First-principles data

Al6PAs5 in P3m1 by r2SCAN → electron band mass 0.32 m_e
BaSnPCl in R3m by PET-OMat-S (machine-learned potential) → min. optical phonon freq. at Γ (imag. as negative) 66.66 1/cm
HfGeO4 in I41/a by r2SCAN → C33 342.0 GPa, C44 84.85 GPa
Cs3KRb2Cl3Br3 in Cmm2, +3.6% biaxial strain in the (010) plane, other dimensions held by PBE → strain energy Es 7.876 meV per atom, ⟨σ∥⟩ (tension positive) 0.933 GPa
MgZnSSe in P3m1 by GLLB-SC → calculated energy band gap 3.39 eV
AgCuAl in I4mm, at 16 GPa by LDA → V/N 12.6 Å^3/atom
Mg2SiSe6S, two-dimensional crystal, +0.75% biaxial strain in its plane by HSE06 (remark: doubtful: the cells may differ in a second way, such as a distortion that only some of them made, so their differences needn't come from the stated change) → electron affinity (EA) 4.86 eV
Ni2GeSi in Pmc21, -1% biaxial strain in the (100) plane by PBE → maximum first-shell bond length around silicon 2.788 Å, εzz (z normal to the (100) plane) 1.218 %